First-principles data

bare Ta(110), surface Ta atom (bonded to 9 Ta, and to N of the adsorbate; 0.1 Å above the adsorbate-free surface's top heavy atom) beside reacted NO (split into N (on Ta) and O (on Ta)), coverage 0.81 per nm²; r2SCAN ΔSCF on r2SCAN+rVV10 geometries (remark: other products may be lower); core-level Ta 4f7/2 binding energy (from the Fermi level, calibrated to one measured line): 22.08 eV; core-level Ta 4f7/2 binding-energy shift (relative to the substrate's own line): 0.51 eV; initial-state part of the Ta 4f7/2 shift (relative to the substrate's own line): 0.56 eV; final-state (screening) part of the Ta 4f7/2 shift (relative to the substrate's own line): -0.05 eV